Calculated properties

We ran rev-vdW-DF2 on H2O2 adsorbed on Rh(111) precovered with 3.0 PF3 per nm² (1.01 nm² cell) and found that its net Bader charge on the adsorbate is 0.00 e, its work function change on adsorption is 0.01 eV and its highest harmonic wavenumber of the adsorbate is 3467 cm-1.

When NH2 adsorbed on Ru(0001) already carrying 13.8 O adatoms per square nanometre (surface cell area 1.02 nm²) is calculated with rev-vdW-DF2 (remark: the layer rearranges into a higher form than its reference, and a lower one may exist), the net Bader charge on the adsorbate is -0.14 e, the work function change on adsorption is -0.68 eV and the highest harmonic wavenumber of the adsorbate is 3412 cm-1.